DFT results

According to HSE06, a neutral Ga vacancy in MgPt2Zn2Ga2 (R-3m) (28-atom cell, from the pure elements) (remark: doubtful: it includes the strain energy of another functional's geometry) has an E_f of 1.47 eV.